We ran r2SCAN+SOC on CsSiH5 (Imma) and found that its valence spin splitting is 0.00 meV, its valence spin splitting coefficient α is 0.00 eV Å, its conduction spin splitting is 0.00 meV and its conduction spin splitting coefficient α is 0.00 eV Å.
When RbTiSbO4 (P21/m) is calculated with r2SCAN+SOC, the valence spin splitting is 0.00 meV, the valence spin splitting coefficient α is 0.00 eV Å, the conduction spin splitting is 0.00 meV and the conduction spin splitting coefficient α is 0.00 eV Å.
When TiGeO₃ (I4/m) is calculated with r2SCAN+SOC, the valence spin splitting is 0.00 meV, the valence spin splitting coefficient α is 0.00 eV Å, the conduction spin splitting is 0.00 meV and the conduction spin splitting coefficient α is 0.00 eV Å.
We ran r2SCAN+SOC on Na2MgP2O7 (R32) and found that its valence spin splitting is 0.00 meV and its conduction spin splitting is 0.00 meV.
When TiS₂ (I4/m) is calculated with r2SCAN+SOC, the valence spin splitting is 0.00 meV, the valence spin splitting coefficient α is 0.00 eV Å, the conduction spin splitting is 0.00 meV and the conduction spin splitting coefficient α is 0.00 eV Å.
When K₃Li(SeO₄)₂ (P-3m1) is calculated with r2SCAN+SOC, the valence spin splitting is 0.00 meV, the valence spin splitting coefficient α is 0.00 eV Å, the conduction spin splitting is 0.00 meV and the conduction spin splitting coefficient α is 0.00 eV Å.
We ran r2SCAN+SOC on K₂GeI₂Cl₂ (I4/mmm) and found that its valence spin splitting is 0.00 meV, its valence spin splitting coefficient α is 0.00 eV Å, its conduction spin splitting is 0.00 meV and its conduction spin splitting coefficient α is 0.00 eV Å.
We ran r2SCAN+SOC on C5H6AgNO3 (P21/c) and found that its valence spin splitting is 0.00 meV, its valence spin splitting coefficient α is 0.00 eV Å, its conduction spin splitting is 0.00 meV and its conduction spin splitting coefficient α is 0.00 eV Å.
We ran r2SCAN+SOC on Rb₂YBiSe₄ (P2/m) and found that its valence spin splitting is 0.00 meV, its valence spin splitting coefficient α is 0.00 eV Å, its conduction spin splitting is 0.00 meV and its conduction spin splitting coefficient α is 0.00 eV Å.
When Na₂HgGeS₄ (I-4) is calculated with r2SCAN+SOC, the valence spin splitting is 0.00 meV and the conduction spin splitting is 0.00 meV.
When C10H11Cl2NO2 (Pc) is calculated with r2SCAN+SOC, the valence spin splitting is 0.00 meV and the conduction spin splitting is 0.00 meV.
We ran r2SCAN+SOC on Y₉Al₅S₂₁ (R3) and found that its valence spin splitting is 0.00 meV, its valence spin splitting coefficient α is 0.07 eV Å and its conduction spin splitting is 1 meV.
When NbOCl₃ (P4₂/mnm) is calculated with r2SCAN+SOC, the valence spin splitting is 0.00 meV, the valence spin splitting coefficient α is 0.00 eV Å, the conduction spin splitting is 0.00 meV and the conduction spin splitting coefficient α is 0.00 eV Å.
We ran r2SCAN+SOC on Rb₄Te₂S₅ (Cm) and found that its valence spin splitting is 12 meV, its conduction spin splitting is 12 meV and its conduction spin splitting coefficient α is 0.32 eV Å.
When RbLiBe₂Br₆ (R-3) is calculated with r2SCAN+SOC, the valence spin splitting is 0.00 meV, the valence spin splitting coefficient α is 0.00 eV Å, the conduction spin splitting is 0.00 meV and the conduction spin splitting coefficient α is 0.00 eV Å.
When C7H13Cl2N3O2 (P21) is calculated with r2SCAN+SOC, the valence spin splitting is 1 meV and the conduction spin splitting is 0.00 meV.